{"compound": "a-InGaZnO4 (6.9 OH/nm²)", "system": "reaction O-H* + SiMe3(NHSiMe3) → O-SiMe3* + SiMe3(NH2) (first ligand exchange), A_cell = 1.16 nm²", "method": "transition-state theory on HSE06-D3(BJ)//r2SCAN+rVV10", "remark": "r2SCAN+rVV10 missed its lab check on barriers; one patch of a glass that a learned potential made", "log10 k for the surface reaction of the adsorbed reactant (k in s⁻¹, 100 °C)": -5.4, "log10 k for the surface reaction of the adsorbed reactant (k in s⁻¹, 200 °C)": -1.8, "log10 k for the surface reaction of the adsorbed reactant (k in s⁻¹, 300 °C)": 0.6, "log10 k for the surface reaction of the adsorbed reactant (k in s⁻¹, 400 °C)": 2.2}
{"compound": "rhombohedral LaAlO3", "space_group": "R-3c", "system": "Cu on Al's site, net spin 1 μB at charge -1 and 0 μB at charge -2", "method": "DFT-HSE06", "remark": "from an extrapolated curve; such barriers missed their lab check, and real ones can be far lower", "ΔEb for hole capture, q = -2 (classical, from potential energy curves along the configuration coordinate) [eV]": 2.24}
{"compound": "cubic SiC", "space_group": "#216", "system": "V on Si's site at the Si core of the 30° Shockley partial, Burgers vector 1/6⟨112⟩, line along ⟨110⟩, glide plane (111), core structure: glide set, with its core atoms paired along the line, one defect per 12.3 Å of line", "method": "DFT-r2SCAN", "remark": "not checked against measurements", "Fermi level above the bulk VBM at which the defect at the core changes between charge states +1 and 0 [eV]": 0.86, "bulk defect level (+1/0) above Ev [eV]": 1.07}
{"compound": "aqueous-phase [Ce(C6H5O3)(H2O)6]2+", "system": "dodecahedral, doublet, ligand bound by 1 carbonyl O and 1 phenolic O; ligand, in any protonation state: maltolate", "method": "ωB97M-V/SMD//B3LYP-D4 with no outer waters", "highest occupied orbital eigenvalue εH [eV]": -8.316, "E_LUMO (possibly a diffuse state) [eV]": 0.259, "continuum solvation energy [kJ mol⁻¹]": -851.5, "electric dipole moment μ (centre-of-mass origin) [D]": 14.07}